Formula	Symmetry	Case	Theory	Remark	Result
Sc8Si4TeSe3	R-3m	-	B1WC	-	cell volume per atom 20.5 Å³/atom
YGeNO2	Imma	-	r²SCAN+rVV10	-	orientationally averaged effective hole mass (harmonic average) 0.755 m_e
Mg4SiGe3P2As6	P1	-0.75% uniaxial strain along [001]	PET-OMat-S (machine-learned potential)	-	ΔE vs. the undeformed cell 0.336 meV per atom; σ (uniaxial, tension positive) -0.559 GPa
SrAsH	R3m	+0.75% biaxial strain in the (0001) plane	PBEsol	-	cell volume per atom 21.6 Å³/atom
CrNi6Bi	P4/mmm	-	MACE-MPA-0 (machine-learned potential)	-	wavenumber of the lowest-lying optical phonon at the Brillouin zone centre (negative if imaginary) 78.70 1/cm
Cu3Pb	I4/mmm	-	LDA	-	DOS within ~0.2 eV of E_F 0.290 states/eV per atom; mean Fermi velocity ⟨v_F⟩ 8.776 10⁵ m/s
BaCa3S4	Cmmm	-	r2SCAN	-	cell volume per atom 25.7 Å³/atom
SnPtS3Te	P3m1	+1.6% uniaxial strain along [11-20]	HSE06	-	DOS within ~0.2 eV of E_F 0.149 states/eV per atom
CrWF6	R-3	-	v2-sregTM	doubtful: a missing or small moment may come from starting with too little spin, or none	magnetic moment 0.37 μ_B/atom
Zn3CdBi	P21/m	-	PBEsol	without LO-TO splitting	highest optical phonon frequency at Γ 168 1/cm
C7H6N4S3	P-1	-	r²SCAN+D3(BJ)	doubtful: the cell isn't fully relaxed	formation enthalpy 0.07 eV per atom
Ga3B2As4Sb	Cm	-	r2SCAN	-	crystal density 5.458 g/cm^3; average distance from each atom to its closest neighbor 2.242 Å; unit cell dimension a 19.96 Å; unit-cell parameter b 3.811 Å; lattice parameter c 5.415 Å; β (conventional cell) 105.5 deg